## CSe2 (P42/mnm), at 6 GPa
r²SCAN+D3(BJ) results
D_calc: 4.356 g/cc
mean NN distance: 1.683 Å
minimum first-shell distance around C: 1.683 Å
first-shell C bond distance (max.): 1.683 Å
relative volume change: -30.32 %

## HfAuF6 (R-3)
r2SCAN meta-GGA results
D_calc: 6.640 g/cc
mean NN distance: 2.027 Å
a-axis lattice constant: 5.242 Å
c-axis length: 15.43 Å
⟨dNN⟩ (Au site, 6-fold coordination): 2.258 Å